DFT results

Ba, (0001) film, ~14 Å thick, outermost Ba replaced by Eu | DFT-PBEsol | magnetic moment: 3.67 μB per atom
MgRuO4 (space group I4_1/a, no. 88) | TASK | magnetic moment: 0.33 μB per atom
Co3Cu, (11-20) film, about 7 Å thick ({110} on the underlying cubic axes) | hybrid DFT (HSE06) | magnetic moment: 1.50 μB per atom
Ru3Ir2Co (space group P-3m1, no. 164) | hybrid DFT (HSE06) | magnetic moment: 0.55 μB per atom
Mn4Fe7RhSi4 (space group P-43m, no. 215) | DFT (r2SCAN) (remark: doubtful) | magnetic moment: 0.81 μB per atom
FeRh3Al2 (space group P4/mmm, no. 123), (101) surface plane, 11.2-Å-thick slab | N12 | magnetic moment: 0.68 μB per atom
Fe7Ni3 (space group C2/m, no. 12), (100) surface plane, 6.3-Å-thick slab | hybrid DFT (HSE06) | magnetic moment: 2.32 μB per atom
Sc2CoGa, (110) film, about 9 Å thick, with Ru for the outermost Ga | DFT-PBEsol | magnetic moment: 0.03 μB per atom
MnRuCoGa (space group F-43m, no. 216), (110) surface plane, 6.1-Å-thick slab | DFT (r2SCAN) | magnetic moment: 1.29 μB per atom
MnFe3 (space group P4/mmm, no. 123) | WC | magnetic moment: 1.77 μB per atom
Ba2Ag2CoO2Se2 (space group I4/mmm) | DFT (LDA) | magnetic moment: 0.26 μB per atom
Co2Pt3Ni4 (space group C2/m, no. 12), (100) surface plane, 10.4-Å-thick slab | DFT (r2SCAN) | magnetic moment: 0.96 μB per atom